First-principles data

intermetallic SrZn2 [No. 74] by DFT (PBEsol) → magnetization M 0.00 Bohr magnetons per atom
Pb2(HF2)(PF6)F2 [P-1] by r2SCAN+rVV10 → magnetization M 0.00 Bohr magnetons per atom
LaSiI [No. 164] by r2SCAN+rVV10 → magnetization M 0.00 Bohr magnetons per atom
ilmenite-type ZnTiO3 [R-3] by DFT (r2SCAN) → magnetization M 0.00 Bohr magnetons per atom
Ba2NF [No. 164] by r2SCAN+rVV10 → magnetization M 0.00 Bohr magnetons per atom
Ho(NO3)3 [No. 14] by r2SCAN+D4 (remark: 4f moments left out) → magnetization M 0.00 Bohr magnetons per atom
BaPtSnO4 [Pnma] by DFT (r2SCAN) → magnetization M 0.00 Bohr magnetons per atom
CaYNiH5 (calcium yttrium nickel hydride) [No. 44] by DFT (r2SCAN) → magnetization M 0.00 Bohr magnetons per atom
KNaSn2O3 (potassium sodium tin oxide) [No. 155] by DFT (r2SCAN) → magnetization M 0.00 Bohr magnetons per atom
CaBi2TiO6 (calcium bismuth titanium oxide) [No. 146] by hybrid DFT (HSE06) → magnetization M 0.00 Bohr magnetons per atom
Rb2NbOCl5 [No. 7] by DFT (r2SCAN) → magnetization M 0.00 Bohr magnetons per atom
intermetallic Li3CoNi3Al7 [No. 148] by DFT (r2SCAN) → magnetization M 0.00 Bohr magnetons per atom
Ho2MgTiO6 (holmium magnesium titanium oxide) [No. 11] by DFT (r2SCAN) (remark: 4f moments left out) → magnetization M 0.00 Bohr magnetons per atom
Hf2GaSbPo2 [No. 115] by DFT (r2SCAN) → magnetization M 0.00 Bohr magnetons per atom
lutetium trifluoride [No. 221] by DFT (r2SCAN) → magnetization M 0.00 Bohr magnetons per atom
LaAuAl4Ge2 [R-3m] by DFT (r2SCAN) → magnetization M 0.00 Bohr magnetons per atom